Simulation summary

| Compound | Space group | Functional | Computed bandgap energy [eV] |
|---|---|---|---|
| LaAcO$_{2}$Te | I4mm | DD-r2SCANH with spin-orbit coupling | 3.2 |